Computed values

Compound  Case  Method  Result
the product complex of the gas-phase ligand exchange SiHCl3 + AlI3 → SiCl3I + AlHI2  singlet  ωB97X-D3(BJ)  entropy relative to the separated reactants at 298 K and 1 bar -167.3 J/(mol K); length of the additional Si-Al bond between the two reactants 2.98 angstrom; MBO of the extra Si–Al bond between the two reactants 0.16; overall charge on the first reactant's atoms by Hirshfeld (stockholder) partitioning -0.12 e
reactant-complex minimum on the gas-phase potential energy surface for MoCl5 + Si(OH)(CH3)(OSiH3)2 → Mo(OSi(CH3)(OSiH3)2)Cl4 + HCl  doublet; second reactant: a molecular model of a silanol beside a methyl; surface modeled: a low-k organosilicate  ωB97X-D3(BJ)  entropy relative to the separated reactants at 298 K and 1 bar -199.4 J/(mol K); overall charge on the first reactant's atoms by Hirshfeld (stockholder) partitioning -0.10 e; fragment spin population of reactant 1 0.98
prereaction complex for gas-phase formation of RhH(SiHCl2)Cl(PF3)2 from RhCl(PF3)2 and SiH2Cl2 by oxidative addition (OA)  spin multiplicity 1  ωB97X-D3(BJ)  entropy relative to the separated reactants at 298 K and 1 bar -175.0 J/(mol K); length of the additional Rh-Cl bond between the two reactants 2.44 angstrom; MBO of the extra Rh–Cl bond between the two reactants 0.41; length of the additional Cl-Si bond between the two reactants 2.94 angstrom; MBO of the extra Cl–Si bond between the two reactants 0.18; overall charge on the first reactant's atoms by Hirshfeld (stockholder) partitioning -0.09 e
the reactant complex of the gas-phase abstraction Cu(acac)2 + OH → Cu(CH3C(O)CHC(CH2)O)(acac) + H2O  triplet; acac: acetylacetonate  ωB97X-D3(BJ)  entropy relative to the separated reactants at 298 K and 1 bar -127.9 J/(mol K); length of the additional Cu-O bond between the two reactants 1.93 angstrom; MBO of the extra Cu–O bond between the two reactants 0.62; length of the additional C-O bond between the two reactants 2.23 angstrom; MBO of the extra C–O bond between the two reactants 0.32; overall charge on the first reactant's atoms by Hirshfeld (stockholder) partitioning 0.25 e
reactant complex (RC) of the silylation MoCl4(g) + Si2H6(g) → Mo(SiH3)Cl3(g) + SiH3Cl(g)  spin multiplicity 3  ωB97X-D3(BJ)  entropy relative to the separated reactants at 298 K and 1 bar -142.0 J/(mol K); length of the additional Mo-H bond between the two reactants 1.99 angstrom; MBO of the extra Mo–H bond between the two reactants 0.24; overall charge on the first reactant's atoms by Hirshfeld (stockholder) partitioning -0.04 e; fragment spin population of reactant 1 1.97
the reactant complex of the gas-phase protolysis IrF6 + (CH3)3CNH2 → Ir((CH3)3CNH)F5 + HF  quartet  ωB97X-D3(BJ)  entropy relative to the separated reactants at 298 K and 1 bar -127.9 J/(mol K); overall charge on the first reactant's atoms by Hirshfeld (stockholder) partitioning -0.65 e; fragment spin population of reactant 1 2.05
intermediate of the gas-phase ligand exchange Ru(EtCp)(dmpd) + Al(CH3)3 → Ru(EtCp)(CH3) + Al(dmpd)(CH3)2  singlet, with both the old and the new bonds; dmpd: 2,4-dimethylpentadienyl  ωB97X-D3(BJ)  entropy relative to the separated reactants at 298 K and 1 bar -209.0 J/(mol K); length of the additional Ru-Al bond between the two reactants 2.46 angstrom; MBO of the extra Ru–Al bond between the two reactants 0.41; overall charge on the first reactant's atoms by Hirshfeld (stockholder) partitioning 0.18 e
reactant complex (RC) for the ligand-exchange reaction AlH(CH3)2 + AlCl3 → AlH(CH3)Cl + Al(CH3)Cl2 in the gas phase  spin multiplicity 1  ωB97X-D3(BJ)  entropy relative to the separated reactants at 298 K and 1 bar -167.1 J/(mol K); d(Al–Al) of the additional bond between the reactants 2.78 angstrom; Al–Al Mayer bond order (additional bond between the reactants) 0.20; length of the additional H-Al bond between the two reactants 1.67 angstrom; MBO of the extra H–Al bond between the two reactants 0.53; overall charge on the first reactant's atoms by Hirshfeld (stockholder) partitioning 0.06 e
reactant complex (RC) for the ligand-exchange reaction MoOCl3 + BH3 → MoH(O)Cl2 + BH2Cl in the gas phase  S = 1/2  ωB97X-D3(BJ)  entropy relative to the separated reactants at 298 K and 1 bar -154.2 J/(mol K); length of the additional Mo-B bond between the two reactants 2.40 angstrom; MBO of the extra Mo–B bond between the two reactants 0.24; length of the additional O-B bond between the two reactants 1.57 angstrom; MBO of the extra O–B bond between the two reactants 0.66; overall charge on the first reactant's atoms by Hirshfeld (stockholder) partitioning 0.15 e
the reactant complex of the gas-phase reaction Ru(EtCp)(dmpd) + Si(OH)(NH2)3 → Ru(OSi(NH2)3)(dmpd) + EtCpH  singlet; second reactant: a molecular model of a silanol on nitride; surface modeled: silicon nitride; EtCpH: 1-ethylcyclopentadiene, dmpd: 2,4-dimethylpentadienyl  ωB97X-D3(BJ)  entropy relative to the separated reactants at 298 K and 1 bar -182.8 J/(mol K); overall charge on the first reactant's atoms by Hirshfeld (stockholder) partitioning 0.06 e
reactant complex of the gas-phase reaction MoOF4 + Si(OH)3(Si(OH)3) → MoO(Si(OH)3)F3 + SiF(OH)3  singlet; second reactant: a molecular model of an oxygen vacancy, which is an Si-Si bond; surface modeled: silica  ωB97X-D3(BJ)  entropy relative to the separated reactants at 298 K and 1 bar -173.9 J/(mol K); length of the additional Mo-O bond between the two reactants 2.33 angstrom; MBO of the extra Mo–O bond between the two reactants 0.26; overall charge on the first reactant's atoms by Hirshfeld (stockholder) partitioning -0.08 e
the reactant complex of the gas-phase abstraction Cu(iPr-amd) + CH3 → Cu(CH3CH(CH2)NC(CH3)NCH(CH3)CH3) + CH4  doublet; iPr-amd: N,N'-diisopropylacetamidinate  ωB97X-D3(BJ)  entropy relative to the separated reactants at 298 K and 1 bar -142.4 J/(mol K); length of the additional Cu-C bond between the two reactants 1.92 angstrom; MBO of the extra Cu–C bond between the two reactants 1.03; overall charge on the first reactant's atoms by Hirshfeld (stockholder) partitioning 0.29 e; fragment spin population of reactant 1 0.86
pre-reaction adduct for gas-phase formation of MoO(OSiH2OSiH2OH)Cl3 and HCl from MoOCl4 and HOSiH2OSiH2OH  singlet; second reactant: a molecular model of a pair of neighbouring silanols; surface modeled: silica  ωB97X-D3(BJ)  entropy relative to the separated reactants at 298 K and 1 bar -177.2 J/(mol K); overall charge on the first reactant's atoms by Hirshfeld (stockholder) partitioning -0.01 e
reactant complex (RC) for the ligand-exchange reaction CuCl + BH3 → CuH + BH2Cl in the gas phase  spin multiplicity 1  ωB97X-D3(BJ)  entropy relative to the separated reactants at 298 K and 1 bar -122.3 J/(mol K); length of the additional Cu-B bond between the two reactants 2.04 angstrom; MBO of the extra Cu–B bond between the two reactants 0.55; length of the additional Cu-H bond between the two reactants 1.82 angstrom; MBO of the extra Cu–H bond between the two reactants 0.21; overall charge on the first reactant's atoms by Hirshfeld (stockholder) partitioning -0.06 e
product complex for the gas-phase abstraction reaction MoCl5 + SiCl3 → MoCl4 + SiCl4  spin multiplicity 3  ωB97X-D3(BJ)  entropy relative to the separated reactants at 298 K and 1 bar -166.4 J/(mol K); overall charge on the first reactant's atoms by Hirshfeld (stockholder) partitioning -0.16 e; fragment spin population of reactant 1 2.00
ligand-exchange intermediate for TaI5(g) + BH3(g) → TaHI4(g) + BH2I(g)  singlet state, old and new bonds both present  ωB97X-D3(BJ)  entropy relative to the separated reactants at 298 K and 1 bar -148.1 J/(mol K); length of the additional Ta-B bond between the two reactants 2.77 angstrom; MBO of the extra Ta–B bond between the two reactants 0.22; overall charge on the first reactant's atoms by Hirshfeld (stockholder) partitioning 0.23 e